Computed values

Task: estimate the DFT-PBE result for rhombohedral Ag4SrAs2 (No. 166).
Answer: mean density of states in a window of roughly ±0.2 eV centred on EF 0.102 states/eV per atom

Q: What does DFT (LDA) give for orthorhombic Ge5C (No. 44)?
A: The mean density of states in a window of roughly ±0.2 eV centred on EF is 0.067 states/eV per atom.